First-principles data

| crystal | space group | system | method | remark | overall reaction energy, normalised to the number of atoms removed [eV] |
|---|---|---|---|---|---|
| (010) YF₃ surface | - | reaction Y* + 3 F* + 2 pyridine(g) → Y vacancy + YF3(py)2(g) (py = pyridine) at a top Y atom (originally bonded to 8 F), 1.66 nm² cell | RPBE//r2SCAN+rVV10 | not checked against measurements | 1.67 |
| sixfold-coordinated site on ScF₃(100) | - | reaction Sc* + 3 F* + 2 HI(g) → Sc vacancy + ScFI2(g) + 2 HF(g) at a top Sc atom (originally bonded to 6 F), 1.62 nm² cell | rev-vdW-DF2//r2SCAN+rVV10 | r2SCAN+rVV10 missed its lab check on which materials etch; includes a rearrangement of the surface; the vacancy's form may be peculiar to r2SCAN+rVV10 | 4.87 |
| CuCl₂(s) | C2/m | etch reaction CuCl2(s) + CO(g) → CuCl2(CO)(g) | r2SCAN+rVV10 | - | 1.21 |
| Co(0001) with an adatom | - | reaction Co* + PF3(g) → Co(PF3)(g) at the added Co atom (originally bonded to 3 Co), 1.31 nm² cell | r2SCAN+rVV10 | not checked against measurements; another spin state is close in energy | 2.85 |